Task: estimate the B3LYP-D4/C-PCM with no outer waters result for [CeCl2(OH)(H2O)5] in water (dodecahedral, doublet).
Answer: shortest cerium–chlorine bond length 2.845 Å, largest cerium–chlorine bond distance 3.020 Å, r(Ce-OH) 2.243 Å, shortest bond distance between cerium and an aqua ligand 2.618 Å and max. cerium–water bond length r(Ce–Ow) 2.674 Å